First-principles data

| Crystal | Symmetry | Case | Functional | Remark | Result |
|---|---|---|---|---|---|
| gas-phase reaction Hf(CH3O)(MeCp)2(CH3) → Hf(HCHO)(MeCp)2 + CH4 | - | - | PBE0-D3(BJ) | the same calculation in ωB97M-V missed its lab check on main-group barriers | activation enthalpy at 298 K (one step) 145.4 kJ/mol; activation entropy at 298 K and 1 bar (one step) -31 J/(mol K) |
| Sc(CH3)I2 on the Al/Sc-terminated (111) surface of Al3Sc | - | - | RPBE//rev-vdW-DF2 | the same calculation in rev-vdW-DF2 missed its lab check | formation energy (against Sc(s), CH4(g), HI(g) and H2(g)) -3.70 eV |
| SiCl on Si-terminated RhSi(011) (MnP prototype, axes b < a < c) | - | - | rev-vdW-DF2 | this method missed its lab check | formation energy (against SiH4(g), HCl(g) and H2(g)) -1.59 eV |
| an intermediate of the gas-phase reaction HN(CH3)2 + Si(OH)(OSiH3)3 → H2O + Si(OSiH3)3(N(CH3)2) | - | singlet, whose only reacting bonds are the old H-N and the new Si-N; second reactant: a molecular model of a lone silanol; surface modeled: silica | ωB97M-V//ωB97X-D3(BJ) | not checked against measurements | enthalpy at 298 K relative to the separated reactants 80.4 kJ/mol |
| O vacancy near the amorphous Al2O3/amorphous InGaZnO4 interface | - | 0.2 Å into the amorphous InGaZnO4 from interface 1, total charge +1, reaction: H in the O vacancy → the vacancy + H on a nearby anion | r²SCAN | one path at one site in one model; the products have a lower arrangement; only H's modes are counted; not checked against measurements | zero-point correction to the forward barrier (with hydrogen) -0.060 eV; zero-point correction to the forward barrier (with deuterium) -0.042 eV; zero-point correction to the reverse barrier (with hydrogen) -0.180 eV; zero-point correction to the reverse barrier (with deuterium) -0.127 eV; zero-point correction to the reaction energy (with hydrogen) 0.120 eV; zero-point correction to the reaction energy (with deuterium) 0.085 eV |
| monoclinic HfZrO4 (HZO) | #4 | substitutional yttrium impurity at the zirconium site (YZr), ordered phase of the alloy | DD-RSH-CAM | this method missed its lab check | highest stable charge 1 e; lowest stable charge -1 e |
| third intermediate in the aqueous cleavage of the Y-O bond of Y(OH)2(H2O)-OSi(OH)3 (a cluster model of a silicate of Y) by HF2⁻ | - | 3 further explicit waters, etchant at 1 mol/L, a path on which the metal first binds the new group; at this point: with the bond whole and a new group other than water on the metal | ωB97M-V/SMD//B3LYP-D4 | - | Y-O Wiberg bond order (bond to the leaving group) 0.27; intrinsic atomic orbital charge on the central Y 1.46 e; intrinsic atomic orbital charge on the leaving O -0.88 e |
| a single Ge adatom on bare TiN(100) | - | - | r2SCAN+rVV10 | not checked against measurements; the program warned about an electronic state | adsorption energy from the free atom (negative if bound) -3.616 eV |
| Ru on an Al site at the Σ7 (321)[-111] symmetric tilt grain boundary of CsCl-structured RuAl | - | one antisite atom per 1.00 nm², at an Al site 1.3 Å from the boundary plane | r²SCAN | not checked against measurements | segregation energy from a substitutional site in bulk RuAl (negative if bound) -0.08 eV |
| gas-phase ion-pair formation e⁻ + AsEt → As⁻ + C2H5⁺ + e⁻ | - | - | ωB97M-V//ωB97X-D3(BJ) | not checked against measurements | thermochemical threshold energy at 0 K 9.45 eV |
| clean Rh(111) surface | - | O atom (bonded to C; O-C 1.14 Å; one of 2 alike) of intact adsorbed dicobalt hexacarbonyl tert-butylacetylene, coverage = 1.01/nm2 | r2SCAN+rVV10 | at best metastable, as a reacted form is lower | height above the adsorbate-free surface's top heavy atom 3.9 Å |
| HfF4 in its bulk form | C2/c | etch reaction HfF4(s) + CO(g) → HfF4(CO)(g) | rev-vdW-DF2//r2SCAN+rVV10 | only r2SCAN+rVV10 has a lab check's verdict | overall reaction energy per atom removed 1.69 eV |
| [Cu(C2H2N3)(H2O)5]⁺ in aqueous solution | - | octahedral, doublet, ligand bound by 1 ring N; ligand, in any protonation state: 1,2,4-triazole | ωB97M-V/SMD//B3LYP-D4 with 12 explicit outer waters | - | total intrinsic atomic orbital charge on the outer waters 0.26 e |
| COH(a) → CO(a) + H(a) on the Al-terminated (001) face of θ-CuAl2 | - | - | RPBE//rev-vdW-DF2 | - | activation barrier from the adsorbed reactant 1.22 eV |
| elementary step BH3* → BH2* + H* on Cl-covered Ru(0001) with 5.9 preadsorbed Cl atoms per nm² | - | 1.02 nm² of surface per periodic cell | harmonic transition-state theory on RPBE//rev-vdW-DF2 | any barrier to entering the layer is left out | log10 of the reaction probability per collision from the gas (300 °C, if the layer doesn't block it) 0.0 |
| gaseous TiCp2Cl | - | name: chlorobis(cyclopentadienyl)titanium | ωB97X-D3(BJ) | - | zero-point energy 4.700 eV |
| amorphous indium gallium zinc oxide with an atomic ratio of In:Ga:Zn = 3:1:2 | - | In atom (bonded to 5 O at 2.08 to 2.27 Å), defect-free, melt-quenched sample 7 | HSE06 on r2SCAN geometries | such values missed their lab check, which had only other elements; a learned potential made the glass | quadrupole coupling C_Q of ¹¹⁵In -215 MHz |
| pair of neutral O and Ca atoms in vacuum | - | lowest state found, referenced to the free atoms | scalar-relativistic ωB97M-V | not checked against measurements | interaction energy (0.1 Å apart) 11715.6 eV; interaction energy (0.125 Å apart) 8218.5 eV; interaction energy (0.15 Å apart) 6052.4 eV; interaction energy (0.2 Å apart) 3553.9 eV; interaction energy (0.25 Å apart) 2228.6 eV; interaction energy (0.3 Å apart) 1477.7 eV |
| hydroxylated monoclinic ZrO2(-111) with 4.5 bridging OH nm⁻² | - | reaction RuCpEt(CO)2 → Ru(C5H5)Et(CO)* + CO (RuCpEt(CO)2 = dicarbonyl(cyclopentadienyl)(ethyl)ruthenium), cell footprint 1.33 nm² | r2SCAN+rVV10 | - | Bader charge of the reacting O atom at the transition state -1.26 e; Bader charge of the reacting Ru atom at the transition state 0.84 e; Bader charge of the reacting C atom at the transition state 1.05 e |
| cubic CdTe (cadmium telluride) | #216 | Li_Cd at the ISF on the (111) plane, net charge -1 e | HSE06 on r2SCAN geometries | not checked against measurements | segregation energy (on the site nearest the fault plane, negative if bound, from the side of the polar fault on which the guest's energy is lower) 0.015 eV; segregation energy (on the lowest site near the fault, negative if bound, from the side of the polar fault on which the guest's energy is lower) 0.003 eV |
| pair of neutral Xe and Cs atoms in vacuum | - | classical trajectories on the repulsive branch of the lowest potential curve found, Xe impinging on stationary Cs, laboratory impact energy | scalar-relativistic r2SCAN | not checked against measurements | nuclear stopping cross section (at 199 eV) 710 eV Å²; nuclear stopping cross section (at 596 eV) 1250 eV Å²; nuclear stopping cross section (at 1988 eV) 2210 eV Å²; nuclear stopping cross section (at 5964 eV) 3450 eV Å² |
| amorphous phase of InGaZnO4 (3 K/ps quench) | - | O atom (bonded to 1 In and 2 Ga; 3.58 Å from the defect) at an O vacancy (charge 0; the missing O was bonded to 1 In and 2 Ga; nearest metals Ga at 1.7 Å, In at 1.9 Å, Ga at 2.4 Å, In at 3.3 Å and Ga at 3.4 Å) | HSE06 on r2SCAN geometries | such values missed their lab check; a learned potential made the glass | quadrupole coupling C_Q of ¹⁷O 4.70 MHz |
| amorphous In-Ga-Zn oxide (In:Ga:Zn = 1:1:2) | - | Zn atom (bonded to 4 O; 2.33 Å from the defect) at interstitial H (charge -1; as H on metal; nearest metals Ga at 1.6 Å, Zn at 1.9 Å, Zn at 2.3 Å, In at 3.0 Å and Zn at 3.2 Å) | r²SCAN | not checked against measurements; a learned potential made the glass; usually not the lowest form at this charge; includes a lasting rearrangement of the glass; without the cell's charged background, about 0.2 eV higher per unit of positive charge; with the core hole its sign may differ | initial-state Zn 1s binding-energy shift (relative to its element's mean in the defect-free film) 0.52 eV; initial-state Zn 1s binding-energy shift (relative to the same atom without the defect) -0.08 eV |
| methylated amorphous SiO2 as a model for SiOCH, with 2.8 Si–CH3 nm⁻² and 1.4 OH nm⁻² | - | HfCl4 adsorbed on a full inhibitor layer of bis(dimethylamino)dimethylsilane (bound by SiMe2(NMe2)2 + H* → SiC4H12N* + C2H7N; 0.7 per nm²), cell footprint 1.45 nm² | transition-state theory on ωB97M-V//r2SCAN+rVV10 | not checked against measurements; one patch of a glass that a learned potential made; the slab may have a lower form; with estimated vibrations | Arrhenius activation energy of molecular desorption (250 °C) 0.42 eV; log10 of the rate constant of molecular desorption in s⁻¹ (150 °C) 11.4; log10 of the rate constant of molecular desorption in s⁻¹ (250 °C) 12.4; log10 of the rate constant of molecular desorption in s⁻¹ (350 °C) 13.0 |